Computed values

r2SCAN meta-GGA run on strontium aluminum silicide SrAl3Si (I4mm), neutral vacancy on the Sr sublattice, 45-atom simulation cell finished: N(E) within ~0.4 eV of EF = 0.314 states/eV per atom